Simulation summary

DFT (r2SCAN) run on Ta4C5 (space group I4/m) (remark: the magnetic order is undecided) finished: largest atomic moment = 0.23 μB, magnetisation = 0.00 T, size of the spin polarisation at Fermi level = 0.00 %, lead of parallel spins over the best other order = -3.6 meV per magnetic atom
DFT (r2SCAN) run on cubic Zr12Zn12O (space group F-43m), non-spin-polarized finished: volume = 17.4 Å³ per atom
r²SCAN+rVV10 run on K3AuSe2 (space group R-3c) finished: binding energy of a hydrogen-like donor = 253.1 meV, orbital radius of a hydrogen-like donor = 5.1 Å, static permittivity that screens a point charge = 6.1
r²SCAN+rVV10 run on BiInO4 (space group P2/c) finished: volume = 12.9 Å³ per atom